When the vanadium aluminum boride V2Al2B [Amm2, no. 38] is calculated with PET-MAD-S 1.6 (machine-learned potential) (remark: doubtful: the cell and its end members may not have kept one structure), the mixing enthalpy with respect to Cmcm V2B3 and Cmcm V2Al3 is 243.9 meV atom⁻¹.